{"compound": "Mo(110)-(2×1) with 0.5 ML of O in threefold hollow sites", "system": "F atom (bonded to 3 Mo of the surface) of reacted SF6 (split into F3S (on O) and 3 × F (on Mo)), surface coverage 0.89 nm⁻²", "method": "r2SCAN on r2SCAN+rVV10 geometries", "remark": "other products may be lower", "ground-state q_Bader(F) [e]": -0.71, "q_Bader(F) with the core hole (hole charge included) [e]": -0.06, "increase in the adsorbate's Bader electron population with the core hole (an overestimate of the charge transfer)": 0.37}
{"compound": "Al", "space_group": "Fm-3m", "system": "F migration by the interstitial mechanism, at the highest saddle for diffusion in three dimensions, F next to 2 Al", "method": "r²SCAN", "Bader charge on F [e]": -1.06, "F Bader volume [Å^3]": 10.7}
{"compound": "distorted, bare (100) slab of cubic TaN", "system": "F atom (in C4F6; bonded to C; F-C 1.29 Å; one of 2 alike) of reacted octafluorocyclobutane (split into C4F6 (on Ta) and 2 × F (on Ta)), surface coverage 0.65 nm⁻²", "method": "r2SCAN on r2SCAN+rVV10 geometries", "remark": "the thin slab distorts; the surface is metastable, as it has a lower form; other products may be lower", "ground-state q_Bader(F) [e]": -0.65, "q_Bader(F) with the core hole (hole charge included) [e]": 0.00, "increase in the adsorbate's Bader electron population with the core hole (an overestimate of the charge transfer)": 0.80}
{"compound": "PtAl₂", "space_group": "#225", "system": "interstitial fluorine (Fᵢ) diffusion, rate-limiting transition state for 3D diffusion, F adjacent to 3 Al", "method": "r²SCAN", "Bader charge on F [e]": -0.95, "F Bader volume [Å^3]": 10.3}
{"compound": "bare, unpassivated amorphous InGaZnO₄", "system": "F atom (bonded to Ga of the surface; F-surface Ga 1.75 Å) of reacted NF3 (split into NO (with O from the slab, on O), F (on In and Zn) and 2 × F (on Ga)), surface coverage 0.86 nm⁻²", "method": "r2SCAN on r2SCAN+rVV10 geometries", "remark": "one small patch, and a learned potential made the glass; other products may be lower", "ground-state q_Bader(F) [e]": -0.73, "q_Bader(F) with the core hole (hole charge included) [e]": 0.03, "increase in the adsorbate's Bader electron population with the core hole (an overestimate of the charge transfer)": 0.22}
{"compound": "p(2×2) asymmetric-dimer reconstruction of clean Ge(100)", "system": "F atom (bonded to Ge of the surface) of reacted NF3 (split into F2N (on Ge) and F (on Ge)), surface coverage 0.78 nm⁻²", "method": "r2SCAN on r2SCAN+rVV10 geometries", "remark": "other products may be lower", "ground-state q_Bader(F) [e]": -0.71, "q_Bader(F) with the core hole (hole charge included) [e]": 0.00, "increase in the adsorbate's Bader electron population with the core hole (an overestimate of the charge transfer)": 0.26}
{"compound": "ordered Hf₀.₅Zr₀.₅O₂", "space_group": "#7", "system": "fluorine dopant on an oxygen site neighboring a fluorine dopant on an oxygen site (FO–FO), polar orthorhombic phase, Hf and Zr in alternate (001) planes, charge -2, on the O site with 2 Zr at 2.04 to 2.16 Å and 1 Hf at 2.13 Å and the O site with 2 Zr at 2.03 to 2.16 Å and 1 Hf at 2.13 Å, atom: F with 1 Hf at 2.16 Å, 2 Zr at 2.20 to 2.37 Å, 4 O at 2.52 to 2.75 Å and 1 F at 2.53 Å, part of the defect", "method": "r²SCAN", "F Bader charge q (ground state) [e]": -0.82}
{"compound": "pristine (001) facet of m-HfO₂", "system": "F atom (in F5W; bonded to W; one of 2 alike) of reacted WF6 (split into F5OW (with O from the slab, on Hf) and F (on Hf)), surface coverage 0.95 nm⁻²", "method": "r2SCAN on r2SCAN+rVV10 geometries", "remark": "the surface is metastable, as it has a lower form; other products may be lower", "ground-state q_Bader(F) [e]": -0.56, "max–min spread in initial-state F 1s chemical shifts among like atoms [eV]": 0.17}
{"compound": "(OH + H)/Si(100)-(2×1) (one pair per dimer, all OH on one side of the row)", "system": "F atom (bonded to Si of the surface; one of 2 alike) of reacted SF6 (split into F4S (with no bond to the surface) and 2 × F (on Si)), surface coverage 0.85 nm⁻²", "method": "r2SCAN on r2SCAN+rVV10 geometries", "remark": "other products may be lower", "ground-state q_Bader(F) [e]": -0.85, "q_Bader(F) with the core hole (hole charge included) [e]": -0.05, "increase in the adsorbate's Bader electron population with the core hole (an overestimate of the charge transfer)": 0.20}
{"compound": "low-cristobalite SiO₂(101) with surface Si–CH₃ species at an areal density of 4.9 nm⁻²", "system": "F atom (bonded to Si of the surface) of reacted ClF3 (split into ClF (with no bond to the surface), CH3F (with CH3 from the slab, with no bond to the surface) and F (on Si)), surface coverage 0.61 nm⁻²", "method": "r2SCAN on r2SCAN+rVV10 geometries", "remark": "other products may be lower", "ground-state q_Bader(F) [e]": -0.84, "q_Bader(F) with the core hole (hole charge included) [e]": -0.03, "increase in the adsorbate's Bader electron population with the core hole (an overestimate of the charge transfer)": 0.14}
{"compound": "(2×2)-O_hcp/Ru(0001) at θ_O = 0.25", "system": "F atom (bonded to Ru of the surface) of adsorbed atomic F, surface coverage 0.99 nm⁻²", "method": "r2SCAN on r2SCAN+rVV10 geometries", "ground-state q_Bader(F) [e]": -0.60, "q_Bader(F) with the core hole (hole charge included) [e]": 0.01, "increase in the adsorbate's Bader electron population with the core hole (an overestimate of the charge transfer)": 0.40}
{"compound": "bare β-Si3N4(0001)", "system": "F atom (bonded to Si of the surface) of reacted HF (split into F (on Si) and H (on N)), coverage 0.67 per nm²", "method": "r2SCAN on r2SCAN+rVV10 geometries", "remark": "the surface is metastable, as it has a lower form; other products may be lower", "ground-state q_Bader(F) [e]": -0.84, "q_Bader(F) with the core hole (hole charge included) [e]": -0.02, "increase in the adsorbate's Bader electron population with the core hole (an overestimate of the charge transfer)": 0.18}